Computed values

[r²SCAN+rVV10] unsupported (011) nanosheet comprising 4 cationic layers of orthorhombic Pca21-Hf0.5Zr0.5O2, Ps along c, interleaved Hf and Zr atomic layers, each surface carrying 3 H2O and the positive one donating 1 H⁺ to the negative one, counts per 37 Å² cell (remark: not checked against measurements; the bare film is only metastable): change in total energy per cell when the adsorbate-free film takes up H2O (negative if stabilizing) = -10.002 eV
[r²SCAN on r²SCAN+rVV10 geometries] unsupported (100) nanosheet comprising 6 cationic layers of orthorhombic Pca21-ZrO2, 26 Å² surface cell with 2 O chemisorbed on each side in a peroxide configuration, polar along [001] (remark: not checked against measurements; the bare film is only metastable): ΔE_rxn for bare film + O2 → surface peroxide, per O added (negative if exothermic) = 0.407 eV